When Ru(10-11) with adsorbed CH2N is calculated with rev-vdW-DF2, the shortest bond from adsorbate C to surface Ru is 2.24 Å, the shortest bond from adsorbate N to surface Ru is 2.01 Å, the C-H bond length within the adsorbate is 1.09 Å and the C-N bond length within the adsorbate is 1.36 Å.